Simulation summary

Crystal & Case & Theory & Remark & Quadrupole coupling C_Q of ¹⁷O [MHz] \\
\hline
amorphous indium gallium oxide with an atomic In:Ga ratio of 1:5 & O atom (bonded to 2 In and 2 Ga; 3.39 Å from the defect) at interstitial H (charge -1; as a hydroxyl; nearest metals Ga at 2.5 Å, Ga at 2.5 Å, Ga at 2.6 Å, Ga at 2.6 Å and Ga at 2.9 Å) & HSE06 on r2SCAN geometries & such values missed their lab check; a learned potential made the glass; metals trap two of the electrons, and in HSE06 such forms are almost never as stable as charge +1; includes a lasting rearrangement of the glass & -2.83 \\